With optB88-vdW//rev-vdW-DF2, we obtain for Al(CH3CH(CH2)CH3)I2* → AlI2* + CH3CH(CH2)CH3* on the Al-terminated Al3Ta(110) surface (remark: this method puts whole depositions too far uphill) a reaction energy (each species adsorbed separately) of 0.47 eV.
Calculations on the gas-phase DEA reaction AuBr3 + e⁻ → AuBr2 + Br⁻ with B2GP-PLYP-D3(BJ)//ωB97X-D3(BJ) (remark: not checked against measurements) yield a thermochemical threshold energy at 0 K of -2.28 eV.
With r2SCAN-D4//ωB97X-D3(BJ), we obtain for the gas-phase dissociation BMe(NH2) → B(NH2) + CH3 (remark: not checked against measurements) a bond dissociation energy at 0 K of 3.14 eV.
Calculations on tricarbonyl(1,3-cyclohexadiene)ruthenium adsorbed on a full inhibitor layer of (dimethylamino)trimethylsilane (bound by SiMe3(NMe2) → SiC5H14N* + ½ H2; 1.9 per nm²), less one molecule per cell, on bare ruthenium(0001) (1.57 nm² surface unit cell) with r2SCAN+rVV10 (remark: the inhibitors move aside, over an unknown barrier) yield a shortest distance from the molecule's C to the surface's Ru of 1.92 Å, a height of the precursor's Ru above the undisturbed layer's top heavy atom of -2.2 Å and a net Bader charge of the adsorbed molecule of -1.50 e.